With rev-vdW-DF2, we obtain for the surface reaction SiBrCl(a) → SiBr(a) + Cl(a) on the Si termination of HfSi(210) (unit cell axes b < c < a) a length of the breaking Cl-Si bond in the transition state of 2.94 angstrom, an absolute value of the transition-state imaginary frequency, frozen slab of 68 cm-1, a net Bader charge of the adsorbate at the transition state of -0.90 e and a zero-point vibrational energy correction to the forward reaction barrier of -0.01 eV.

Calculations on wz-GaN with a cation-site B concentration of 8.33% (zero pressure, one Ga44B4N48 SQS, single-domain state) with DFT (PBEsol) (remark: not checked against measurements) yield an e33 of 0.62 C/m², an e31 of -0.39 C/m², an e15 of -0.26 C/m² and an effective e31 of a clamped film of -0.54 C/m².